Calculated properties

Compound  Space group  Theory  Result
K2 O3 Pb2  I213  r2SCAN  calculated Eg (direct) 2.09 eV
rhombohedral K2Sn2O3  R-3m  HSE06  calculated energy gap 1.64 eV
Cs1 Rb4 Sb1 Te1  P4/mmm  r2SCAN+rVV10  net magnetization 0.00 μB per atom
Ba1 P2 Pd2  P4/mmm  phonons alone in PBEsol, at 300 K  electron MFP at 300 K 10.3 nm